compound; symmetry; system; theory; remark; result
La5Pd2Au; I4/mcm; -; r2SCAN+SOC; -; density of states within about 0.4 eV of the Fermi energy 1.054 states/eV per atom
K4AgAuP2; C2/m; neutral Au interstitial, 32-atom cell, from the pure elements; DFT-PBEsol; doubtful; defect formation enthalpy ΔHf 1.39 eV
Ti8Al3; C2/m; Zn substituting for Al (next to 12 Ti), 1 in 9; SevenNet-l3i5 (machine-learned potential); -; substitutional energy 0.48 eV
CdHgSSe; P3m1; -; DFT-PBEsol; -; calculated energy separation between the highest filled and lowest empty states 0.000 eV
Al1 In6 P6 Sb1; R3m, No. 160; neutral vacancy on the P sublattice (site 4 of 6), 42-atom simulation cell; DFT-r2SCAN; -; "mean radial shift ⟨Δr⟩ of the defect's first neighbours (negative if inward) -0.299 Å; greatest distance moved by any host atom 0.312 Å"
TiVWFe5Co4; P1; -; PET-OMat-S (machine-learned potential); -; "shear sound speed (polycrystalline) 2.567 km s⁻¹; Debye characteristic temperature from elastic data 372.5 K"
ordered Sn₀.₂Ge₀.₈; Cm, No. 8; Bi replacing Sn (site 1 of 2), 1 out of 6; r2SCAN+D3(BJ); -; density of states within about 0.4 eV of the Fermi energy 0.160 states/eV per atom
Ir1 Mg1 Ta1 Zn1(110); F-43m, No. 216; thickness t = 4.4 Å; GAM; doubtful; work function Φ 3.83 eV